monoclinic CaLa2SnN (space group P2/m, monoclinic), titanium dopant on a tin site, site fraction 1/6 | HSE06 | electronic DOS in a window of about ±0.4 eV centered on the Fermi energy 0.354 states/eV per atom | spin polarisation near the Fermi level -19.99 % | total magnetic moment per cell 5.047 μB | largest local magnetic moment (spin contribution) 2.532 μB
tetragonal Ba2LaCo2TaO8 (space group P4/mmm, tetragonal), neutral cobalt vacancy, 28 atoms/cell | r2SCAN (remark: doubtful: the run may have ended in a false, metastable or unconverged electronic or spin state) | electronic DOS in a window of about ±0.4 eV centered on the Fermi energy 0.173 states/eV per atom | spin polarisation near the Fermi level -73.84 % | total magnetic moment per cell 7.852 μB | largest local magnetic moment (spin contribution) 2.405 μB
monoclinic Au8In (space group C2/m, monoclinic), neutral carbon in an interstitial position, 27 atoms/cell | PBEsol | electronic DOS in a window of about ±0.4 eV centered on the Fermi energy 0.299 states/eV per atom
orthorhombic TaPd2 (space group Immm, orthorhombic), bismuth dopant on a tantalum site, site fraction 1/9 | r2SCAN+SOC | electronic DOS in a window of about ±0.4 eV centered on the Fermi energy 0.579 states/eV per atom
Mn2IrGa (space group P4/mmm), Ge substituting for Ga, 1 in 8 | BEEF-vdW (remark: not the ground state; doubtful: the average over energy may be far from the value at the Fermi level itself, and can even change the other way) | electronic DOS in a window of about ±0.4 eV centered on the Fermi energy 0.831 states/eV per atom | spin polarisation near the Fermi level 1.82 %
orthorhombic NbVNi (space group Amm2, orthorhombic), tantalum dopant on a vanadium site (site 1 of 3), site fraction 1/12 | r2SCAN | electronic DOS in a window of about ±0.4 eV centered on the Fermi energy 1.077 states/eV per atom
1T-PtSe2 (space group P-3m1), Au substituting for Pt, 1 in 9 | LDA | electronic DOS in a window of about ±0.4 eV centered on the Fermi energy 0.334 states/eV per atom
tetragonal Ni2AuGa (space group P4/mmm, tetragonal), germanium dopant on a gallium site, site fraction 1/8 | r2SCAN (remark: doubtful: the average over energy may be far from the value at the Fermi level itself, and can even change the other way) | electronic DOS in a window of about ±0.4 eV centered on the Fermi energy 0.446 states/eV per atom
monoclinic BaPtPd2 (space group C2/m, monoclinic), neutral nitrogen in an interstitial position, 36 atoms/cell | r2SCAN+rVV10 | electronic DOS in a window of about ±0.4 eV centered on the Fermi energy 0.572 states/eV per atom
Fe2Pt5Ge (space group Pbam), Si substituting for Ge, 1 in 4 | BEEF-vdW | electronic DOS in a window of about ±0.4 eV centered on the Fermi energy 0.936 states/eV per atom | total magnetic moment per cell 0.001 μB | largest local magnetic moment (spin contribution) 3.047 μB
TiNi2Si3 (space group I4/mmm), Pd substituting for Ni (5-fold site), 1 in 16 | r2SCAN+rVV10 | electronic DOS in a window of about ±0.4 eV centered on the Fermi energy 0.432 states/eV per atom
BaSr2InGaSn2 (space group Imm2) | MS0 | electronic DOS in a window of about ±0.4 eV centered on the Fermi energy 0.340 states/eV per atom
rhombohedral ScZrN2 (space group R-3m, rhombohedral), arsenic dopant on a nitrogen site, site fraction 1/14 | HISS | electronic DOS in a window of about ±0.4 eV centered on the Fermi energy 0.190 states/eV per atom
orthorhombic WAlO4 (space group Cmmm, orthorhombic), lutetium dopant on a tungsten site, Lu doping level: 25% | PBEsol | electronic DOS in a window of about ±0.4 eV centered on the Fermi energy 0.129 states/eV per atom
tetragonal Mg12RhIn3 (space group P4/mmm, tetragonal) | optPBE-vdW | electronic DOS in a window of about ±0.4 eV centered on the Fermi energy 0.441 states/eV per atom
tetragonal AgCuZnGeTe4 (space group I-4, tetragonal) | HSE06 | electronic DOS in a window of about ±0.4 eV centered on the Fermi energy 0.040 states/eV per atom
trigonal Ga2AlN2P (space group P3m1, trigonal), neutral nitrogen vacancy (next to 3 Al and 1 Ga), 24 atoms/cell | WC | electronic DOS in a window of about ±0.4 eV centered on the Fermi energy 0.170 states/eV per atom
hexagonal Sc6CoTe2 (space group P-62m, hexagonal), neutral cobalt self-interstitial, 27 atoms/cell | HSE06 | electronic DOS in a window of about ±0.4 eV centered on the Fermi energy 0.561 states/eV per atom
monoclinic Ta6Nb2CN3 (space group P2/m, monoclinic), neutral tantalum vacancy (site 1 of 3), 24 atoms/cell | r2SCAN+D3(BJ)-ATM | electronic DOS in a window of about ±0.4 eV centered on the Fermi energy 0.389 states/eV per atom
hexagonal ZrPtAl (space group P-62m, hexagonal) | rMGGAC (remark: doubtful: the cells may differ in a second way, such as a distortion that only some of them made, so their differences needn't come from the stated change) | electronic DOS in a window of about ±0.4 eV centered on the Fermi energy 0.578 states/eV per atom
monoclinic Cu2InSe2S (space group Cc, monoclinic), neutral selenium vacancy (next to 3 Cu and 1 In), 36 atoms/cell | HSE12 | electronic DOS in a window of about ±0.4 eV centered on the Fermi energy 0.309 states/eV per atom
trigonal Hf2Ti3Nb3C4 (space group P3m1, trigonal), nitrogen dopant on a carbon site (site 3 of 4), site fraction 1/16 | PBEsol | electronic DOS in a window of about ±0.4 eV centered on the Fermi energy 0.678 states/eV per atom
monoclinic Hf2ZrC3 (space group C2/m, monoclinic), neutral zirconium vacancy, 24 atoms/cell | r2SCAN | electronic DOS in a window of about ±0.4 eV centered on the Fermi energy 0.318 states/eV per atom
tetragonal Ta3NbMo4 (space group P4/mmm, tetragonal), titanium dopant on a tantalum site (site 3 of 3), site fraction 1/12 | HSE06 | electronic DOS in a window of about ±0.4 eV centered on the Fermi energy 0.680 states/eV per atom